Within r²SCAN+rVV10, Ag(111) on LiGaO2(010) (β-NaFeO2 structure) is found to have a spacing of 2.18 Å. Al2O3(100) [C2/m]/Cu(100) [Fm-3m] was studied in r²SCAN+rVV10 (remark: this method missed its lab check), where its static permittivity of the film along the normal equals 8.12. Within DFT (r2SCAN), Ta5Si3 on ZnS(001) is found to have an interface energy of 1.57 J/m². R3m BaTiO3(11-20) on F-43m HoNiSb(110) was studied in r²SCAN+rVV10 with HSE06 band edges (remark: 4f levels left out), where its valence offset (film less substrate) equals -3.34 eV and its conduction offset (film less substrate) equals -0.09 eV.